Simulation summary

Calculations on AgMg3K2Sb3 (#189) with DFT (r2SCAN) yield a computed direct gap E_g^dir of 0.34 eV.
Calculations on LiSbPoO6 (#149) with hybrid DFT (HSE06) yield a computed direct gap E_g^dir of 2.61 eV.